Simulation summary

With GGA-PBEsol, we obtain for ScAlTeO6 (P312) (temperature: 300) a largest eigenvalue of the κ$_{l}$ tensor at 300 K (Peierls–Boltzmann equation, DFT-PBEsol) of 13.41 W m-1 K-1, a directionally averaged isotopically pure lattice thermal conductivity κ$_{lat}$ at 300 K from the Boltzmann transport equation with the PBEsol functional of 12.42 W m-1 K-1, a 4ph share of the total scattering rate of heat-carrying phonons in a PBEsol phonon BTE calculation at 300 K of 2.5 %, a PBEsol BTE phonon MFP at 50% thermal conductivity accumulation at 300 K of 44.5 nm, a phonon thermal conductivity in the a direction at 300 K from the BTE with PBEsol force constants of 13.41 W m-1 K-1 and a κ$_{L}$ along b at 300 K (BTE, PBEsol) of 13.41 W m-1 K-1.

With HSEsol, we obtain for trigonal LaAlN$_{2}$ (P3$_{1}$21) a volume per atom of 14.2 Å³/atom.

With r²SCAN, we obtain for orthorhombic KZnGa$_{2}$P$_{3}$ (Ama2) a mass per unit volume of 3.61 g cm⁻³, a decomposition energy (negative if stable) of 75 meV atom⁻¹ and a cohesive energy of 3.07 eV atom⁻¹.

With r²SCAN, we obtain for La3Ga2AlCr2O12 (I-42d) a volume per atom of 12.5 Å³/atom.

With r²SCAN+U, we obtain for monoclinic Mg$_{3}$VO$_{4}$ (P2/c) a B$_{0}$ of 171 GPa.

With r²SCAN, we obtain for GaGe2Si2As (P3m1) a volume per atom of 21.8 Å³/atom.

With r²SCAN, we obtain for trigonal Ba$_{2}$Mg$_{3}$PbSb$_{3}$ (P$\bar{3}$m1) a mass per unit volume of 5.07 g cm⁻³, a decomposition energy (negative if stable) of 3 meV atom⁻¹, a cohesive energy of 3.09 eV atom⁻¹ and a DOS at the Fermi level of 0.02 per eV per atom.

With r²SCAN, we obtain for rhombohedral In$_{3}$SnO$_{6}$ (R3) a r2SCAN electron-phonon resistivity at 300 K in the lowest-resistivity direction of 49.65 μΩ cm, a ratio of the largest to the smallest principal resistivity calculated with r2SCAN of 1.21, an electrical resistivity due to phonon scattering at 77 K, calculated with Ziman's formula and the r2SCAN functional of 5.55 μΩ cm, a phonon-limited (1/ρ)(dρ/dT) at T = 300 K from r2SCAN of 0.408 % per K, a Drude relaxation time at 300 K (r2SCAN) of 7.9 fs and an intraband plasma energy at the r2SCAN level of 3.44 eV.

With HSE06, we obtain for monoclinic Mg$_{2}$Ga$_{2}$Sb$_{2}$TeSe (Pm) a theoretical lowest direct bandgap of 1.65 eV.

With r²SCAN, for the best-conducting or the mean polarisation, we obtain for Ca2Th4P5 (R-3m) an E$_{pl}$ of the lowest plasmon mode (best-conducting or average polarization) of 1.64 eV.

Calculations on monoclinic calcium monocarbide (C2/c) with r²SCAN yield a shear modulus G of 14 GPa and a Young's modulus E of 38 GPa.

With HSE06, we obtain for Ba2HfSi2O8 (P-3) a theoretical lowest direct bandgap of 5.92 eV and a theoretical E$_{g}$ (with SOC) of 5.78 eV.

With Boltzmann equation in r²SCAN, we obtain for parsonsite (Pb$_{2}$UO$_{2}$(PO$_{4}$)$_{2}$) an off-diagonal share of the lattice thermal conductivity at 300 K from r2SCAN Boltzmann transport of 26.75 %, a highest-to-lowest directional ratio of lattice thermal conductivity κ$_{l}$ at 300 K obtained by solving the BTE with r2SCAN force constants of 1.48, a smallest eigenvalue of the κ$_{L}$ tensor at 300 K (r2SCAN-BTE) of 0.87 W m-1 K-1, a r2SCAN Boltzmann-equation mean phonon linewidth relative to frequency at 300 K of 3.57 % and a direction-averaged lattice contribution to the thermal conductivity at 300 K from Boltzmann transport theory at the r2SCAN level of 1.05 W m-1 K-1.

With r²SCAN, we obtain for rhombohedral Cs$_{6}$ZnTl$_{6}$Ge$_{6}$(10$\bar{1}$1) surface (R$\bar{3}$m) a specific surface energy of 0.18 J m-2.

Calculations on RhGeTe (Pbca) (temperature: 600, bands: hse06, doping: 21) with Boltzmann transport in two models of scattering (r²SCAN's bands fitted to HSE06's, with spin-orbit coupling) yield a dual-sign Seebeck coefficient at 600 K of 0.0 μV K⁻¹.

Calculations on monoclinic ZnGa$_{10}$Al$_{2}$As$_{2}$Se$_{13}$ (Cm) with r²SCAN+rVV10 yield a net magnetization of 0.00 μB per atom.